DFT results

compound & space group & system & method & result & observed \\
\hline
Mn$_3$Pt(10$\bar{1}$0) slab & #194 & - & r²SCAN & surface energy 1.73 J/m² & - \\
HgCd$_2$ & #139 & - & r2SCAN+rVV10 & bulk modulus 56 GPa & - \\
2H-MoS2 & P63/mmc & temperature: 300 & r2SCAN+D4 & lattice thermal conductivity along c at 300 K by the Boltzmann equation in r2SCAN 1.89 W/(m K) & thermal conductivity 4 W/(m K) (along c, bulk) \\
MnFeRu$_2$Ga$_2$ & #164 & - & r²SCAN & volume 13.4 Å³ per atom & - \\
Ba4LaO4 & I4/m & - & r²SCAN & magnetic moment 0.00 μB per atom & - \\
MgIr2Ga2 & P-3m1 & - & r2SCAN+rVV10 & volume 16.1 Å³ per atom & - \\
Bi$_2$P$_3$N$_7$ & #113 & - & r²SCAN & volume 12.2 Å³ per atom & - \\
ordered Mg$_{0.75}$Hg$_{0.25}$Po & #121 & temperature: 300 & Boltzmann equation in r2SCAN+rVV10 & mean lattice thermal conductivity at 300 K by the Boltzmann equation in r2SCAN 0.72 W/(m K); lattice thermal conductivity in its worst direction at 300 K by the Boltzmann equation in r2SCAN 0.65 W/(m K); ratio of the best direction's lattice thermal conductivity to the worst's at 300 K by the Boltzmann equation in r2SCAN 1.16; mean width of the phonons, as a share of their frequency, in r2SCAN with dispersion forces at 300 K 5.0 %; share of the lattice thermal conductivity that is tunnelling between modes at 300 K by the Boltzmann equation in r2SCAN 11.17 % & - \\
Si3C2 & R3m & - & r2SCAN+rVV10 & width of the hyperbolic range of photon energy 0.15 eV; chroma C* 11; lightness L* 57; redness a* -6; yellowness b* 9; least plasma energy over polarisations 1.96 eV & - \\
CdInSbTe & #160 & - & r²SCAN & density 5.61 g/cm³; energy above competing phases 18 meV/atom; cohesive energy 2.46 eV/atom & - \\
Ba$_2$PtIn$_2$BiAs$_2$(10$\bar{1}$3) slab & #156 & - & r2SCAN+rVV10 & surface energy 0.71 J/m² & - \\
Hf$_2$SiAsTe$_2$(001) slab & #115 & - & r²SCAN & work function 4.44 eV & - \\